| Compound | Case | Theory | Remark | ¹⁷O NMR quadrupolar coupling parameter C_Q [MHz] |
|---|---|---|---|---|
| a-InGaZnO4 cooled at a rate of 3 × 10¹² K/s | O atom (bonded to 1 Ga and 3 Zn; 3.07 Å from the defect) at interstitial H (charge -1; as a hydroxyl; nearest metals Ga at 2.6 Å, Ga at 2.6 Å, Zn at 3.1 Å, Zn at 3.1 Å and Zn at 3.2 Å) | HSE06 on r2SCAN geometries | such values missed their lab check; a learned potential made the glass; metals trap two of the electrons, and in HSE06 such forms are almost never as stable as charge +1; includes a lasting rearrangement of the glass | -2.31 |